Simulation summary

AgCuGa2Te2Se2 (C2)
functional: r2SCAN meta-GGA
formation energy per atom: -0.42 eV per atom

Ga4AlN2P3 (R3m)
functional: r²SCAN+SOC
remark: doubtful: it includes the strain energy of another functional's geometry
formation energy per atom: -0.38 eV per atom

CaF₁₂Sb₂ (C2, monoclinic), two-dimensional structure, 1L
functional: rVV10
formation energy per atom: -2.65 eV per atom

Ba4Sr4Ca5 (I4/m)
functional: AM05
remark: doubtful: it includes the strain energy of another functional's geometry
formation energy per atom: 0.12 eV per atom

F₂KO₈RbSe₂ (P1, triclinic)
functional: DFT (PBEsol)
formation energy per atom: -0.91 eV per atom

SrMgPd4Sn2 (R-3m)
functional: HSE06 hybrid DFT
remark: doubtful: it includes the strain energy of another functional's geometry
formation energy per atom: -0.82 eV per atom

Ge₃Mn₁₂Si (Pm3̄m, cubic)
functional: r²SCAN+rVV10
remark: doubtful: the cells may be in different spin or electronic states, so their differences needn't come from the stated change
formation energy per atom: -0.07 eV per atom

BaAgF₆ (barium silver fluoride) (C2/m, monoclinic)
functional: SevenNet-0 (machine-learned potential)
remark: doubtful
formation energy per atom: -2.00 eV per atom

Ba2Pd4As2BiSb (Cmcm)
functional: LAK
remark: doubtful: it includes the strain energy of another functional's geometry
formation energy per atom: -0.69 eV per atom

Ca₃V₂O₈ (calcium vanadium oxide) (C2/m, monoclinic)
functional: r2SCAN meta-GGA
formation energy per atom: -3.11 eV per atom
expt.: Ca3V2O8 (R3c): formation enthalpy -3782.5 kJ/mol (298 K)

Ge₅S₃Se₃ (Cm, monoclinic)
functional: DFT-LDA
remark: doubtful: it includes the strain energy of another functional's geometry
formation energy per atom: -0.28 eV per atom

Al₃As₂InSb₂ (Cm, monoclinic)
functional: r2SCAN meta-GGA
formation energy per atom: -0.36 eV per atom

PS₂Sc₄ (Cmcm, orthorhombic)
functional: r2SCAN meta-GGA
formation energy per atom: -1.70 eV per atom

Fe₂GaIr₄Pd₂Ti₄Zn₃ (Fmm2, orthorhombic)
functional: BLYP
remark: doubtful: it includes the strain energy of another functional's geometry
formation energy per atom: -0.54 eV per atom

Al₂C₃GaMn₃Sc₆ (C2/m, monoclinic)
functional: PET-OMat-S (machine-learned potential)
formation energy per atom: -0.50 eV per atom

Mg₂HfZr₃N₆ (magnesium hafnium zirconium nitride) (C2/m, monoclinic)
functional: vdW-DF3-opt2
remark: doubtful: it includes the strain energy of another functional's geometry
formation energy per atom: -1.74 eV per atom